Computed values

Compound & Case & Theory & Remark & Binding energy Eb for Fermi level at the host's own trapped hole's level (energy released on pairing) [eV] \\
\hline
m-HfO2 & S(O)-Ba(Hf) complex & HSE06 & Ba_Hf–S_O(+4) may not be converged; the host may rearrange around Ba_Hf(+1); a lower state of Ba_Hf(+1) may be missing; S_O(+8) may not be converged & 0.99 \\